First-principles data

| Compound | Symmetry | System | Theory | Remark | Result | experimental value |
|---|---|---|---|---|---|---|
| trigonal PtCu$_5$ | P$\bar{3}$m1 | - | MACE-MPA-0 (machine-learned potential) | - | elastic constant C44 48.43 GPa; Poisson's ratio (Hill average) 0.331 | - |
| tetragonal ordered Sn$_{0.5}$Si$_{0.5}$O$_2$ | I$\bar{4}$ | - | PBE | - | theoretical widest gap near the Fermi level 3.429 eV; theoretical gap between filled and empty levels 3.429 eV | - |
| tetragonal Hf$_2$PbSiO$_8$ | I$\bar{4}$m2 | - | PBE | doubtful: it includes the strain energy of another functional's geometry | formation energy -2.45 eV per atom | - |
| Ga3Sc2AlP6 | P31m | - | LDA | - | theoretical band gap 1.41 eV | - |
| tetragonal BaTiO3 | P4mm | neutral Ba vacancy, 30-atom cell | rSCAN | - | largest spin moment on one atom 0.233 μB | - |
| orthorhombic Fe$_5$Co | Cmmm | (010) slab, 8.0 Å thick | MACE-MPA-0 (machine-learned potential) | - | surface energy 2.41 J/m² | - |
| tetragonal tantalum monophosphide | I4$_1$md | (110) slab, 8.3 Å thick | PET-OMAD-S (machine-learned potential) | - | surface energy 2.55 J/m² | - |
| tetragonal CeNi$_2$Ge$_2$ | I4/mmm | - | PBEsol | - | lattice constant a 4.081 Å; lattice constant c 9.652 Å; density 8.320 g/cm³; mean distance to the nearest neighbour 2.506 Å; shortest distance between two atoms 2.345 Å | a = 4.15, c = 9.854 Å (ThCr2Si2 type) |
| Zn3AlGaO6 | R3m | neutral O vacancy (site 6 of 6), 33-atom cell, from the pure elements | PBE | - | formation energy 4.30 eV | - |
| monoclinic ScTaGa$_2$Si$_2$ | C2 | - | PBE | - | shortest distance between two atoms 2.666 Å | - |
| Ruddlesden-Popper Sr$_2$MnO$_4$ | - | - | LDA | - | largest spin moment on one atom 2.148 μB | ordered moment = 2.42 μB (K2NiF4 type, for Mn, along c, neutron diffraction) |
| trigonal HfZrTiN$_3$ | P3m1 | neutral V$_\text{Ti}$ center, pure-element reservoirs, 24-atom supercell | PET-OMat-S (machine-learned potential) | - | formation energy 2.87 eV | - |
| spinel zinc gallium oxide | - | neutral V$_\text{O}$ center, pure-element reservoirs, 28-atom supercell | revPBE+D3 | doubtful: it includes the strain energy of another functional's geometry | formation energy 4.96 eV | - |
| Y$_3$Ag$_2$ | - | slab model of the (100) surface, t ≈ 8 Å, outermost Ag atoms replaced with Li | PBE | - | density of states within about 0.2 eV of the Fermi level 1.349 states/eV per atom | - |
| antiperovskite Ca$_3$NBi | Pm$\bar{3}$m | - | r2SCAN+rVV10 | - | hole mass (harmonic mean over directions) 0.157 m_e; shear modulus (Hill average) 54.07 GPa; Young's modulus (Hill average) 125.6 GPa; elastic constant C11 131.4 GPa; elastic constant C12 27.21 GPa; elastic constant C44 55.45 GPa | - |
| hexagonal MgPb$_2$ | P$\bar{6}$m2 | (11$\bar{2}$0) slab, 6.9 Å thick | LDA | - | density of states within about 0.2 eV of the Fermi level 0.423 states/eV per atom | - |